DFT results

Calculations on gaseous Sc(NH2)3 (name: triamidoscandium) with B2GP-PLYP-D3(BJ)//ωB97X-D3(BJ) (remark: not checked against measurements) yield a vertical ionization energy of 8.86 eV and an ionization energy (adiabatic) of 8.38 eV.
Calculations on gaseous AsHF (name: fluorohydridoarsenic) with PBE0-D3(BJ)//ωB97X-D3(BJ) (remark: not checked against measurements) yield a vertical ionization energy of 9.41 eV, an ionization energy (adiabatic) of 9.33 eV, a vertical electron affinity of 1.04 eV, an adiabatic electron affinity (EA_a) of 1.15 eV and an anion vertical detachment energy of 1.23 eV.
Calculations on gaseous Zr(SMe)4 (name: tetrakis(methanethiolato)zirconium) with B2GP-PLYP-D3(BJ)//ωB97X-D3(BJ) (remark: not checked against measurements) yield a vertical ionization energy of 8.62 eV, an ionization energy (adiabatic) of 8.04 eV, a vertical electron affinity of 0.60 eV, an adiabatic electron affinity (EA_a) of 1.14 eV and an anion vertical detachment energy of 1.38 eV.
Calculations on gaseous MeSO3H (name: methanesulfonic acid) with ωB97M-V//ωB97X-D3(BJ) yield a vertical ionization energy of 11.73 eV and an ionization energy (adiabatic) of 10.85 eV.
Calculations on gaseous MoCl(NH2) (name: amidochloromolybdenum) with r²SCAN-D4//ωB97X-D3(BJ) (remark: not checked against measurements) yield a vertical ionization energy of 8.12 eV, an ionization energy (adiabatic) of 7.59 eV and a vertical electron affinity of 0.55 eV.
Calculations on gaseous MgH (name: magnesium monohydride) with B2GP-PLYP-D3(BJ)//ωB97X-D3(BJ) (remark: not checked against measurements) yield a vertical ionization energy of 6.99 eV, an ionization energy (adiabatic) of 6.97 eV, a vertical electron affinity of 0.64 eV, an adiabatic electron affinity (EA_a) of 0.71 eV and an anion vertical detachment energy of 0.76 eV.
Calculations on gaseous SiH(NHMe) (name: hydrido(methylamido)silicon) with ωB97M-V//ωB97X-D3(BJ) (remark: not checked against measurements) yield a vertical ionization energy of 8.68 eV and an ionization energy (adiabatic) of 8.28 eV.
With PBE0-D3(BJ)//ωB97X-D3(BJ), we obtain for gaseous MoO2(OH)2 (name: dihydroxodioxomolybdenum) (remark: not checked against measurements) a vertical ionization energy of 11.27 eV, an ionization energy (adiabatic) of 10.72 eV, a vertical electron affinity of 0.31 eV, an adiabatic electron affinity (EA_a) of 1.44 eV and an anion vertical detachment energy of 2.52 eV.
With r²SCAN-D4//ωB97X-D3(BJ), we obtain for gaseous Ru(PH3) (name: (phosphine)ruthenium) (remark: not checked against measurements; a species has a lower, rearranged form) a vertical ionization energy of 6.31 eV, an ionization energy (adiabatic) of 6.18 eV and a vertical electron affinity of 0.89 eV.
With B2GP-PLYP-D3(BJ)//ωB97X-D3(BJ), we obtain for gaseous Rh(allyl)(CO)3 (name: (allyl)tricarbonylrhodium) (remark: not checked against measurements) a vertical ionization energy of 8.31 eV, an ionization energy (adiabatic) of 7.77 eV, an adiabatic electron affinity EA_ad (anion undergoes rearrangement) of 0.71 eV and a VDE of the rearranged anion of 1.64 eV.
Calculations on gaseous Rh(C5Me5)(cod) (name: (1,5-cyclooctadiene)(pentamethylcyclopentadienyl)rhodium) with PBE0-D3(BJ)//ωB97X-D3(BJ) (remark: not checked against measurements) yield a vertical ionization energy of 6.31 eV and an ionization energy (adiabatic) of 5.94 eV.
Calculations on gaseous Zn(MeCp)2 (name: bis(methylcyclopentadienyl)zinc) with PBE0-D3(BJ)//ωB97X-D3(BJ) (remark: not checked against measurements) yield a vertical ionization energy of 7.27 eV, an ionization energy (adiabatic) of 7.00 eV, an adiabatic electron affinity EA_ad (anion undergoes rearrangement) of 0.47 eV and a VDE of the rearranged anion of 1.75 eV.
With CCSD(T)//ωB97X-D3(BJ), we obtain for gaseous SeMe(SH) (name: methyl(sulfanyl)selenium) (remark: not checked against measurements) a vertical ionization energy of 8.93 eV, an ionization energy (adiabatic) of 8.31 eV, an adiabatic electron affinity (EA_a) of 0.63 eV and an anion vertical detachment energy of 1.77 eV.
With CCSD(T)//ωB97X-D3(BJ), we obtain for gaseous Al(OEt) (name: ethoxoaluminium) (remark: not checked against measurements) a vertical ionization energy of 8.78 eV and an ionization energy (adiabatic) of 8.65 eV.
With ωB97M-V//ωB97X-D3(BJ), we obtain for gaseous Pt(CO)2(CNMe) (name: dicarbonyl(methyl isocyanide)platinum) (remark: not checked against measurements) a vertical ionization energy of 8.18 eV, an ionization energy (adiabatic) of 7.32 eV, a vertical electron affinity of 0.26 eV, an adiabatic electron affinity (EA_a) of 0.62 eV and an anion vertical detachment energy of 1.20 eV.
With B2GP-PLYP-D3(BJ)//ωB97X-D3(BJ), we obtain for gaseous Mo(CO)5(N2) (name: pentacarbonyl(dinitrogen)molybdenum) a vertical ionization energy of 8.50 eV.
With CCSD(T)//ωB97X-D3(BJ), we obtain for gaseous SbHCl2 (name: dichlorohydridoantimony) (remark: not checked against measurements) a vertical ionization energy of 10.17 eV, an adiabatic ionisation potential (AIP) for forming the rearranged cation of 9.17 eV, a vertical electron affinity of 0.25 eV, an adiabatic electron affinity (EA_a) of 1.76 eV and an anion vertical detachment energy of 3.50 eV.
With CCSD(T)//ωB97X-D3(BJ), we obtain for gaseous AlH3(C2H4) (name: (ethylene)trihydridoaluminium) (remark: not checked against measurements) a vertical ionization energy of 10.60 eV, an adiabatic ionisation potential (AIP) for forming the rearranged cation of 7.77 eV, an adiabatic electron affinity (EA_a) of 0.71 eV and an anion vertical detachment energy of 1.96 eV.
With ωB97M-V//ωB97X-D3(BJ), we obtain for gaseous LiF (name: lithium fluoride) (remark: not checked against measurements) a vertical ionization energy of 11.53 eV, an ionization energy (adiabatic) of 10.96 eV, a vertical electron affinity of 0.18 eV and an anion vertical detachment energy of 0.22 eV.
Calculations on gaseous HfEt(NMe2)2 (name: bis(dimethylamido)(ethyl)hafnium) with ωB97M-V//ωB97X-D3(BJ) (remark: not checked against measurements) yield a vertical ionization energy of 5.72 eV, an adiabatic ionisation potential (AIP) for forming the rearranged cation of 5.26 eV and a vertical electron affinity of 0.11 eV.
With CCSD(T)//ωB97X-D3(BJ), we obtain for gaseous Ir(PH3) (name: (phosphine)iridium) (remark: not checked against measurements) a vertical ionization energy of 7.61 eV, an ionization energy (adiabatic) of 7.49 eV and a vertical electron affinity of 0.60 eV.
With r²SCAN-D4//ωB97X-D3(BJ), we obtain for gaseous Al(CH2SiMe3)Cl2 (name: dichloro(trimethylsilylmethyl)aluminium) (remark: this method's mean absolute error is over its lab check's limit) a vertical ionization energy of 9.46 eV.
Calculations on gaseous SiH(SH) (name: hydrido(sulfanyl)silicon) with B2GP-PLYP-D3(BJ)//ωB97X-D3(BJ) (remark: not checked against measurements) yield a vertical ionization energy of 9.08 eV, an ionization energy (adiabatic) of 8.69 eV, a vertical electron affinity of 0.56 eV, an adiabatic electron affinity (EA_a) of 0.76 eV and an anion vertical detachment energy of 0.84 eV.
With PBE0-D3(BJ)//ωB97X-D3(BJ), we obtain for gaseous SiBrI3 (name: bromotriiodosilane) a vertical ionization energy of 9.11 eV.